## rhombohedral Cs4CaMg3F12 in R-3m
DFT-HSE06 results
calculated minimum vertical gap between the valence and conduction bands: 9.22 eV
calculated energy gap including spin-orbit interaction: 9.18 eV

## TiInBi in Ima2
DFT-r2SCAN results
Fermi-level density of states g(EF) in the presence of SOC: 0.67 per eV per atom

## tetragonal Ba2PdAu3Al4 in P-4m2
DFT-r2SCAN results
unscreened intraband plasma energy: 4.21 eV
minimum unscreened ħω_p over polarizations: 3.23 eV
first (lowest) plasmon energy: 10.14 eV
localised surface plasmon Q factor (−ε1/ε2) for 633 nm light: 0.70
fraction of incident sunlight absorbed by an opaque specimen: 33 %
visible light transmission (VLT) through a 10 nm film: 30 %

## rhombohedral Sr2Ag2Zn15 in R-3m
DFT-r2SCAN results
average Bader volume per Sr atom: 18.3 Å³
average Bader volume per Ag atom: 19.1 Å³
average Bader volume per Zn atom: 16.4 Å³

## rhombohedral BaB2S4 in R-3c
r2SCAN+rVV10 results
remark: elastically unstable
elastic modulus c11: 68.9 GPa
elastic modulus c12: 37.7 GPa
elastic modulus c13: 14.6 GPa
elastic modulus c33: 20.7 GPa
elastic modulus c44: -0.7 GPa
elastic modulus c14: 2.1 GPa

## Mg2ScNpN4 in P2/m
DFT-HSE06 results
calculated minimum vertical gap between the valence and conduction bands: 2.36 eV

## rhombohedral Tl2ErInI6 in R3
r2SCAN+rVV10 results
density-of-states mass of conduction electrons: 4.1 m_e
conduction band effective density of states Nc at 300 K: 2.1e+20 per cm³
CB1–CB2 separation: 0.10 eV
mh: 0.91 m_e
m*_DOS,h: 0.94 m_e
effective density of states in the valence band at 300 K: 2.3e+19 per cm³

## hexagonal Y3Co4Al12 in P63/mmc
DFT-r2SCAN results
ρλ figure of merit along the worst transport axis: 46.4 ×10⁻¹⁶ Ω m²

## monoclinic Sr2CeThAs4 in P2/m
r2SCAN+rVV10 results
electron mass parallel to the b-axis: 19 m_e

## monoclinic PSe2 in C2/m
r2SCAN+rVV10 results
m*_DOS,h: 0.88 m_e
effective density of states in the valence band at 300 K: 2.1e+19 per cm³
energy separation between the two highest valence bands: 0.08 eV

## tetragonal Sr5Mg4In4 in I4/m
DFT-r2SCAN results
electron population outside the atomic regions per formula unit: 0.13

## tetragonal Nb2Co2Zn in P4/mbm
DFT-r2SCAN results
free-carrier plasma frequency: 2.73 eV
rms Fermi velocity ⟨v_F²⟩^(1/2): 3.19 ×10⁵ m/s
figure of merit ρ0λ: 22.3 ×10⁻¹⁶ Ω m²
min. plasma freq.: 2.59 eV
largest intraband plasma frequency: 2.99 eV
figure of merit ρλ along the optimal transport axis: 19.1 ×10⁻¹⁶ Ω m²

## rhombohedral Ca2LaTaO6 in R-3
DFT-r2SCAN results
me* (∥ ab): 0.89 m_e
electron effective mass along c: 0.81 m_e

## orthorhombic La2Zn2Sn3 in Cmcm
DFT-r2SCAN results
small-sphere absorption in water over the 400–700 nm range: 13 μm²/μm³
small-sphere absorption in water over the 700–1350 nm range: 4.8 μm²/μm³

## hexagonal Mg2Ni3Sn3 in P63/mcm
DFT-r2SCAN results
CIELAB lightness: 83
CIELAB red-green coordinate a*: 1
CIELAB b*: 6
CIELAB chroma C*: 6

## tetragonal PdAu2Zn in I4/mmm
DFT-r2SCAN results
per-atom electron population of the occupied Pd(4d) states: 9.5
barycentre of the filled part of the Pd 4d band referenced to the Fermi energy: -2.69 eV
per-atom electron population of the occupied Au(5d) states: 9.8
barycentre of the filled part of the Au 5d band referenced to the Fermi energy: -4.58 eV
per-atom electron population of the occupied Zn(3d) states: 10
barycentre of the filled part of the Zn 3d band referenced to the Fermi energy: -7.50 eV

## cubic ZrCoIrGa in F-43m
DFT-r2SCAN results
heat of formation: -0.7 eV/atom

## monoclinic Li4BeF6 in Cc
DFT-r2SCAN results
hole mass 5° off the a-axis: 8.2 m_e
hole effective mass along b: 10 m_e
m* of holes at 5° from the normal to (001): 42 m_e

## orthorhombic CsNaAc2O4 in Cmcm
DFT-r2SCAN results
modulus of the sodium nuclear quadrupole coupling e²Qq/h: 4.60 MHz
highest Na NQR frequency: 2.45 MHz
Vzz at the Ac nucleus: 22.8 ×10²¹ V/m²
quadrupole asymmetry parameter for actinium: 0.47

## trigonal Cs2PtTeO6 in P-3m1
DFT-r2SCAN results
density-of-states mass of conduction electrons: 9.8 m_e
conduction band effective density of states Nc at 300 K: 7.7e+20 per cm³
CB1–CB2 separation: 0.00 eV
mh: 8.7 m_e
m*_DOS,h: 16 m_e
effective density of states in the valence band at 300 K: 1.7e+21 per cm³

## monoclinic Au5SnSb2 in P21/m
DFT-r2SCAN results
Au–Sb nearest-neighbor distance: 2.76 Å
Au–Sn nearest-neighbor distance: 2.78 Å

## Sc5Cu4In in P4/mmm
DFT-r2SCAN results
cell volume per atom: 18 Å³/atom

## Mg3AsN in P4/mbm
DFT-HSE06 results
calculated minimum vertical gap between the valence and conduction bands: 2.25 eV
calculated energy gap including spin-orbit interaction: 2.19 eV

## tetragonal HfRh4Ga3 in P4/mmm
DFT-r2SCAN results
remark: metallic, and in good metals electrons carry most of the heat
ratio of bulk modulus to shear modulus: 2.88
P-wave velocity VP: 5.14 km s⁻¹
transverse sound velocity: 2.50 km s⁻¹
average elastic wave velocity vm: 2.81 km s⁻¹
θD: 344 K
minimum lattice thermal conductivity κ_min: 0.95 W m-1 K-1